Calculated properties

the reaction MoO* → Mo* + O* on Mo(110) precovered with 7.1 C per nm², 1.12 nm² cell by r²SCAN+rVV10//rev-vdW-DF2 (remark: the same calculation in rev-vdW-DF2 missed its lab check on clean surfaces' barriers; the surface itself rearranges; the layer rearranges into a lower form than its reference; the layer has a lower arrangement that the search missed; the layer rearranges into a higher form than its reference, and a lower one may exist; the search may have missed a lower arrangement of the layer; may include a further rebuilding of the surface; only an estimate, as no saddle converged) -> activation barrier for the back reaction starting from separately adsorbed products 1.14 eV